Calculations on TlInSe2 (R-3m, #166) (temperature: 600, carriers: electrons, doping: 19) with derived from strained cells' stresses (r2SCAN+rVV10) yield a speed of longitudinal sound of 3.3 km/s.
With derived from strained cells' stresses (r2SCAN+rVV10), we obtain for Na2AuBi (Cmcm, #63) (temperature: 600, carriers: electrons, doping: 19) a speed of longitudinal sound of 2.5 km/s.
With derived from strained cells' stresses (r2SCAN+rVV10), we obtain for LiScTe2 (R-3m) (temperature: 600, bands: hse06, carriers: electrons, doping: 19) a speed of longitudinal sound of 3.9 km/s.